DFT results

Mo₃AuN (space group Pm3̄m, No. 221) was studied in r2SCAN, where its Mo 4d orbital occupancy per atom equals 5.0, its normalized first moment of the occupied Mo 4d projected density of states about EF equals -2.81 eV, its Au 5d orbital occupancy per atom equals 9.5, its normalized first moment of the occupied Au 5d projected density of states about EF equals -5.46 eV, its N 2p orbital occupancy per atom equals 4.0 and its normalized first moment of the occupied N 2p projected density of states about EF equals -6.75 eV.
Within r²SCAN+rVV10, Rb₂YInCl₆ (space group P2₁/c, No. 14) is found to have a Cl 3p orbital occupancy per atom of 5.6 and an occupied Cl 3p band center relative to the valence band maximum of -2.55 eV.